Simulation summary

r2SCAN on HSE06 geometries run on diamond cubic silicon (Fd3̄m), interstitial Mn, charge 0, spin 3/2, about C3v symmetry, nucleus: Si with 4 Si at 2.34 to 2.42 Å and 1 Mn at 2.43 Å, 2.43 Å from the atom with the most spin, mean of 3 alike (remark: the isotropic part lacks core polarization) finished: ²⁹Si isotropic hyperfine coupling constant = 13.9 MHz, ²⁹Si anisotropic hyperfine parameter b (with A∥ = a + 2b) = 2.11 MHz
r2SCAN on HSE06 geometries run on β-silicon nitride, Al–O complex (Al_{Si}–Oᵢ), charge +1, spin 1, about C1 symmetry, nucleus: Si with 4 N at 1.72 to 1.74 Å, 3.49 Å from the atom with the most spin (remark: the isotropic part lacks core polarization) finished: ²⁹Si isotropic hyperfine coupling constant = 10.7 MHz, ²⁹Si anisotropic hyperfine parameter b (with A∥ = a + 2b) = 0.19 MHz
hybrid DFT (HSE06) run on low quartz (silica), F–H complex (Fᵢ–Hᵢ), charge +1, spin 1/2, about C1 symmetry, nucleus: Si with 4 O at 1.59 to 1.69 Å, 1.69 Å from the atom with the most spin (remark: HSE06, which gave the structure, may spread the hole too far; the isotropic part lacks core polarization) finished: ²⁹Si isotropic hyperfine coupling constant = 23.7 MHz, ²⁹Si anisotropic hyperfine parameter b (with A∥ = a + 2b) = -0.78 MHz
DD-PBE0 on HSE06 geometries run on 4H-silicon carbide (P6₃mc), Fe substitutional on Si, 4H polytype, charge +2, spin 1, on the hexagonal site of Si, about C3v symmetry, nucleus: Si with 4 C at 1.88 to 1.89 Å, 5.33 Å from the atom with the most spin, mean of 9 alike (remark: may be spin-contaminated; the isotropic part lacks core polarization) finished: ²⁹Si isotropic hyperfine coupling constant = -1.17 MHz, ²⁹Si anisotropic hyperfine parameter b (with A∥ = a + 2b) = -0.13 MHz